Computed values

rigid-ion Morse (force field) predicts that ZrGeSi2O8 in I-4, No. 82 (+1.5% biaxial strain in the (001) plane) has an energy relative to the unstrained cell of 8.003 meV/atom and a mean in-plane stress, positive in tension of 8.579 GPa. SCAN predicts that FeCoB2 in Pmc21 (-2.4% biaxial strain in the (001) plane) has a net magnetic moment of 0.30 μB/atom.